According to r2SCAN+rVV10, BaS3(100) with a CrSb(10-11) overlayer has a smallest cross-interface atomic separation of 2.31 Å and a dipole potential step across the interface of -0.49 eV. According to r2SCAN+rVV10, La2SiO5(100) with a Bi2Ir2O7(100) overlayer has a smallest cross-interface atomic separation of 2.18 Å and a dipole potential step across the interface of 1.25 eV.